Simulation summary

- trigonal ordered Rb0.5K2.5P (P3m1, trigonal), +0.75% biaxial strain in the (0001) plane: HSE06 hybrid DFT theoretical band-gap energy 0.72 eV
- hexagonal Ti2Al (P63/mmc, hexagonal): MS2 theoretical band-gap energy 0.00 eV
- BaOBr (C2/m): ωB97X theoretical band-gap energy 9.33 eV
- GaP (P42/mnm): PBEsol0+SOC theoretical band-gap energy 2.44 eV; vs lab value: GaP (F-43m): band gap = 2.24 eV (300 K)
- YGaCO (R-3m): WC theoretical band-gap energy 0.85 eV
- rhombohedral Zn3In2Se6 (R3, rhombohedral): HSE06 hybrid DFT theoretical band-gap energy 1.85 eV
- triclinic KSnSe3 (P-1, triclinic): HSE06 hybrid DFT theoretical band-gap energy 1.80 eV
- orthorhombic CuSi (Immm, orthorhombic): r²SCAN+SOC theoretical band-gap energy 0.00 eV